Compound; Symmetry; Case; Method; Cell volume per atom [Å³/atom]
Si5GeC4; Imm2; -1% uniaxial strain along [100]; r²SCAN; 12